Calculated properties

r2SCAN+rVV10 predicts that Sc,Ta-codoped polar orthorhombic Hf0.5Zr0.5O2 (Pca2₁) with 6.25% Sc and 6.25% Ta on the cation sites (stress-free boundary conditions, one quasirandom Hf14Zr14Sc2Ta2O64 simulation cell, whole-cell polarization switching that swaps polar and spacer layers) (remark: another path to the same state is lower) has a transition-state cell volume normalised by the number of cation sites of 35.41 Å^3 and a calculated band gap (at the transition state) of 4.62 eV.
DFT (PBEsol) predicts that P impurity in the Σ5 (001) twist GB of fcc Cu (area per solute atom of 0.64 nm²) (remark: only its sign in r2SCAN was checked against measurements) has an effect of solute on work of separation, per solute atom, Rice-Wang (positive = cohesion-enhancing, negative = embrittling), ground-state solute site on either fracture surface of -0.57 eV.
scalar-relativistic PBE0 predicts that the Pd–Bi pair (neutral atoms, isolated) (pair energy minus the sum of the isolated-atom energies, lowest state found) (remark: not checked against measurements; lacks spin-orbit coupling, which matters here) has an interatomic potential energy U(r) at r = 2 Å of 1.717 eV, an interatomic potential energy U(r) at r = 2.2 Å of -0.594 eV and an interatomic potential energy U(r) at r = 2.4 Å of -1.401 eV.
r2SCAN+rVV10 predicts that an initially bare α-Al2O3(0001) slab carrying 7.3 adsorbed HBr per nm² (lateral cell area of 1.37 nm²) (remark: a rebuilt layer, which a real surface needn't reach; from a provisional projection) has an ICOHP(Br-Al), mean for added Br bonded to 1 Al of -7.14 eV and a mean Br-Al bond order (ICOBI) for added Br bonded to 1 Al of 0.96.
scalar-relativistic r2SCAN gives the N–Hf pair (neutral atoms, isolated) (pair energy minus the sum of the isolated-atom energies, lowest state found) (remark: not checked against measurements) an interatomic potential energy U(r) at r = 0.2 Å of 8008.4 eV, an interatomic potential energy U(r) at r = 0.25 Å of 4872.1 eV, an interatomic potential energy U(r) at r = 0.3 Å of 3167.2 eV, an interatomic potential energy U(r) at r = 0.35 Å of 2127.2 eV, an interatomic potential energy U(r) at r = 0.4 Å of 1464.3 eV and an interatomic potential energy U(r) at r = 0.45 Å of 1035.5 eV.
r2SCAN on r2SCAN+rVV10 geometries gives the Fe-on-Ti substitution at the (101) wall between head-to-tail 90° domains in tetragonal PbTiO3 (charge: -1, defect position (nonpolar parent cell): (0.5, 0.5, 0.5), domain-wall area per defect: 89 Å²) (remark: not checked against measurements; the periodic cell distorts the wall's potential step; uncorrected for its images' field, which can attract the wall; a lower bound) an overall activation energy for the domain wall to cross the defect, easier direction of 0.094 eV and an overall energy barrier for the domain wall to pass the defect, harder direction of 0.100 eV.
r2SCAN-D4//ωB97X-D3(BJ) gives the gas-phase ion-pair formation e⁻ + La(tBu)Cl2 → LaCl2⁻ + tBu⁺ + e⁻ (remark: not checked against measurements) a thermochemical threshold at 0 K of 7.85 eV.
transition-state theory on rev-vdW-DF2//r2SCAN+rVV10 predicts that the etch step (*Si)(*SiH)2SiH + HF(g) → (*Si)(*SiH)2SiF + H2(g) (HF replacing H) on (110) surface of silicon with every outermost atom terminated by a single hydrogen atom (periodic slab with a lateral area of 1.25 nm²) (remark: r2SCAN+rVV10 missed its lab check on barriers) has a log₁₀[r(1 Torr, 25 °C)/s⁻¹] for reaction from the gas phase (r per free site) of -15.4, a log₁₀[r(1 Torr, 250 °C)/s⁻¹] for reaction from the gas phase (r per free site) of -7.3, a log₁₀[r(1 Torr, 600 °C)/s⁻¹] for reaction from the gas phase (r per free site) of -3.0 and a log10 of the elementary-step rate constant in s⁻¹ from the adsorbed state at T = 25 °C of -8.6.
ωB97X-D3(BJ) gives gaseous FeOBr2⁻ (sextet, anion of: dibromooxoiron) a R_Fe–O of 1.668 Å, a Fe–Br distance (center to ligand) of 2.410 Å, a θ(Br–Fe–Br) of 115 deg and a Br–Fe–O angle of 123 deg.
r2SCAN with HSE06 band edges gives a B dopant on a Ta site (BTa) in orthorhombic tritantalum pentanitride (8f position, CN = 6 (N), average neighbour distance 2.09 Å) (remark: a charge may not be stable; a further charge may be stable) a q_max (stable charge states) of 4 e and a lowest stable charge state q of -2 e.
PBEsol at r2SCAN's lattice gives F at an interstitial site (F_i) in zinc blende SiGe (F-43m) (an ordered alloy, charge -1, C3v symmetry, local vibrational mode: the highest of 3, mainly a stretch of Si-F, in a phonon gap) (remark: its lab check passed, but had no case like this; the cell may be too small; may depend on the cell's size and k-points) a harmonic frequency of 292 cm⁻¹.
transition-state theory on rev-vdW-DF2//r2SCAN+rVV10 gives the reaction O-H* + MoO2Cl2 → O-MoO2Cl* + HCl at a full inhibitor layer of trimethoxy(propyl)silane (bound by Si(nPr)(OMe)3 + H* → SiC5H13O2* + CH4O; 2.5 per nm²), less one molecule per cell, on amorphous HfO2 with 6.7 OH per nm² (1.19 nm² cell, gas at 10 Pa) (remark: not checked against measurements; an unconfirmed saddle; one patch of a glass that a learned potential made; with estimated vibrations) an Arrhenius activation energy of the reaction from the adsorbed state at 400 °C of 0.72 eV, a log10 of the surface reaction rate constant relative to the adsorbed state, k in s⁻¹, T = 400 °C of 7.8, a log10 of the backward rate constant (s⁻¹) at 400 °C of 11.2 and a base-10 logarithm of the reactive sticking coefficient, 400 °C of -0.2.
PBE0-D3(BJ)//ωB97X-D3(BJ) gives the gas-phase dissociation VO(NH2)2 → V(NH2)2 + O (remark: not checked against measurements) a bond dissociation energy D_0 of 6.36 eV.
HSE06 hybrid DFT gives an adatom of Se on free-standing monolayer WSe2 (2H) under 2% biaxial compression (remark: such sites, shapes and spins missed their lab check) a net spin magnetic moment (q = 0) of 0.0 μ_B and a net spin magnetic moment (q = -1) of 1 μ_B.
transition-state theory on optB88-vdW//r2SCAN+rVV10 predicts that the reaction [C4H9S]* + Mo(PhEt)2 → [C4H9S]Mo(PhEt)* + PhEt (Mo(PhEt)2 = bis(ethylbenzene)molybdenum) at a full inhibitor layer of butanethiol (bound by BuSH → C4H9S* + ½ H2; 5.6 per nm²), less one molecule per cell, on bare TiN(100) surface (1.78 nm² surface unit cell, gas-phase pressure of 10 Pa) (remark: not checked against measurements; a product has no bond to the surface, and might desorb; a structure isn't fully relaxed; from a constrained structure, not a true saddle; its electronic state is in doubt; the reference layer relaxed to a lower form; with estimated vibrations) has a log10 of the site-normalized net reaction rate in s⁻¹ at 150 °C, with competing channels neglected of -32.7, a log10 of the site-normalized net reaction rate in s⁻¹ at 250 °C, with competing channels neglected of -26.8 and a log10 of the site-normalized net reaction rate in s⁻¹ at 350 °C, with competing channels neglected of -22.7.
r2SCAN+rVV10 predicts that one HF molecule in non-crystalline SiCN hydrogenated to 21 at.% H (cell formula Si46N32C26H28) (static geometry at the minimum-energy site of one simulation cell, centre 2.26 Å from the closest atom of the guest-free glass, closest contact H···N = 1.64 Å) (remark: the glass is a bond-switching model; for the intact gas, which may also react with the glass) has a highest harmonic vibrational wavenumber of the guest in the rigid glass of 2780 cm⁻¹, a 2nd highest harmonic vibrational wavenumber of the guest in the rigid glass of 980 cm⁻¹, a 3rd highest harmonic frequency of the guest (host atoms fixed) of 910 cm⁻¹, a 4th highest harmonic vibrational wavenumber of the guest in the rigid glass of 200 cm⁻¹, a 5th highest harmonic vibrational wavenumber of the guest in the rigid glass of 130 cm⁻¹ and a 6th highest harmonic vibrational wavenumber of the guest in the rigid glass of 80 cm⁻¹.
rev-vdW-DF2 gives single O adatom on a freestanding 1T-ZrSe2 monolayer (remark: the same atoms are lower as another defect; a lower state was found; not checked against measurements) a binding energy of the free neutral atom to the sheet (positive if bound) of 2.26 eV.
r2SCAN meta-GGA gives an O atom (of a hydroxyl; neighbours Ga at 2.13 Å (which has 5 O), In at 2.24 Å (5 O), In at 2.36 Å (6 O), In at 2.57 Å (6 O); H at 1.011 Å; 1.01 Å from the defect) at interstitial H (charge -1; as a hydroxyl; nearest metals Ga at 2.5 Å, In at 2.6 Å, In at 2.8 Å, In at 2.9 Å and In at 3.0 Å) in amorphous In-Ga oxide (In:Ga = 1:1) (remark: not checked against measurements; a learned potential made the glass; metals trap two of the electrons, and in HSE06 such forms are almost never as stable as charge +1; includes a lasting rearrangement of the glass; without the cell's charged background, about 0.2 eV higher per unit of positive charge; with the core hole its sign may differ) an O 1s BE shift (initial state only) vs. mean O BE of the defect-free film of 0.24 eV and an initial-state ΔBE(O 1s) vs. the same atom without the defect of 0.57 eV.
r2SCAN + Landauer transport predicts that the bcc Mo Σ9 (114)[1-10] symmetrical tilt grain boundary containing O (interstitial segregant, 1.19 atoms/nm² of boundary) (remark: this method missed its lab check on pure metals' clean boundaries) has an increase in resistance-area product over the clean boundary of 0.083 fΩ m², a RA product of 0.974 fΩ m², a mean electron reflectance of 54.5 % and a ballistic Landauer conductance per unit area of 0.5596 ×10¹⁵ S/m².
HISS + one-dimensional multiphonon theory with HSE06 coupling gives Mg on Zn's site next to a vacancy of O in InGaZnO4 (P2/m) (with its cations ordered, on the O site with 3 In + 1 Zn neighbours at a mean 2.12 Å, net spin 0 μB at charge +2 and 1 μB at charge +1) (remark: one charge is never the lowest (negative U); the pair isn't bound at some charges; from an extrapolated curve; near or past the s-wave limit, so it only shows fast capture; such values missed their lab check badly, and real capture can be far faster) a σ_n (direct multiphonon, 300 K, q = +2) of 3.1e-12 cm².
ωB97M-V//r2SCAN+rVV10 predicts that the reaction Al* + 3 F* + 3 SiBr4(g) → Al vacancy + AlBr3(g) + 3 SiFBr3(g) at a top Al atom (originally bonded to 4 F and 2 O) on AlOF in amorphous form (rebuilt surface geometry, in-plane cell area 1.39 nm²) (remark: r2SCAN+rVV10 missed its lab check on which materials etch; one site of one small amorphous model) has an overall reaction energy per removed atom of 4.45 eV.
HSE06 on r2SCAN geometries predicts that the I1 stacking fault on (0001) in hexagonal indium mononitride (InN) (P6_3mc) (ε_∥ = +2% (biaxial, in-plane, tension positive)) has an electron potential-energy step across the fault, towards the cation face of -0.161 eV.
r2SCAN meta-GGA predicts that cleavage on the (100) plane of Al3Sc (Pm-3m) (L12 structure, cut between atomic planes 2.04 Å apart, with Al and Sc outermost on one side and Al on the other) has a bonds cut per unit area of the cleavage plane of 48.0 per nm² and a longitudinal elastic constant normal to the plane of 206 GPa.
r2SCAN+rVV10 predicts that Cl-for-S substitution in a suspended 2H Janus WSSe monolayer (remark: not checked against measurements) has a ΔH_f of the neutral defect from Cl2 gas and α-S of 1.47 eV.
r2SCAN meta-GGA gives cleavage through a sheet of Be on Al sites in the (10-10) plane of hexagonal aluminium nitride (AlN) (P6_3mc) (wurtzite (B4), planar density of Be: 1.62 at./nm² (1 per 4 planar primitive cells), electrically neutral cell, cut through the 1.79 Å interlayer gap, termination: Al and N on both sides, Be on the relaxed post-cleavage surface) (remark: may depend on the slab's thickness; may be a surface state) a vacuum-referenced binding energy of the highest occupied state of the Be-bearing face of 5.64 eV.
r2SCAN+rVV10 predicts that a Cl atom (bonded to Ga of the surface) of the adsorbed product of the step HfCl4 → HfCl3* + Cl* on bare GaAs(110) surface (adsorbed at a surface density of 0.74 × 10¹⁴ per cm²) (remark: the product may have lower forms) has a distance from adsorbate Cl to the bonded surface Ga atom of 2.19 Å and a vertical offset Δz from the highest non-H atom of the pre-adsorption surface of 1.6 Å.
ωB97X-D3(BJ) gives gaseous GaMe(iBu) (name: isobutyl(methyl)gallium) a shortest Ga–C bond length (central atom to ligand) of 1.995 Å, a maximum centre-to-ligand Ga–C distance of 2.002 Å and a θ(C–Ga–C) of 118 deg.
BEEF-vdW on rescaled rev-vdW-DF2 geometries gives the θ-CuAl2(001) slab with one S atom substituted at the Cu site 3.5 Å below its Al-terminated surface (S moves off-site on relaxation) (remark: the same calculation in rev-vdW-DF2 missed its lab check on pure metals; a host atom moved far off its site) a substitution energy of S for Cu (S referenced to gas-phase H2S minus H2, Cu to solid Cu) of 1.44 eV.
LAK on r2SCAN geometries gives an O atom (bonded to 2 Ga and 2 Zn at 1.92 to 2.19 Å) in In-Ga-Zn oxide (amorphous, 2:2:1 metal atomic ratio) (quenched sample no. 4, free of defects) (remark: such values missed their lab check; a learned potential made the glass) a ¹⁷O quadrupole coupling constant (C_Q) of -2.83 MHz.
ωB97X-D3(BJ) predicts that gaseous HfF2(NMe2)2 (name: bis(dimethylamido)difluorohafnium) has a θ(N–Hf–N) of 106 deg.
HSE06 on r2SCAN geometries predicts that an O atom (bonded to 1 In and 3 Zn; 2.90 Å from the defect) at an O vacancy (charge 0; the missing O was bonded to 1 Ga and 3 Zn; nearest metals Ga at 1.4 Å, Zn at 1.7 Å, Zn at 2.0 Å, Zn at 2.2 Å and In at 2.9 Å) in amorphous In-Ga-Zn oxide (In:Ga:Zn = 1:1:2) (remark: such values missed their lab check; a learned potential made the glass) has a ¹⁷O quadrupole coupling constant (C_Q) of -1.45 MHz.
RPBE predicts that boron substituted for silicon at the (112)[1-10] symmetrical tilt grain boundary in C11b-structured WSi2 (area per solute atom of 0.82 nm²) (remark: not checked against measurements; the solute relaxes over 1 Å off that site) has a lowest segregation energy, referenced to a substitutional site in bulk WSi2 (negative values favour segregation) of -1.43 eV.